[LDA] RbAu intermetallic (space group P-6m2): calculated band gap = 1.81 eV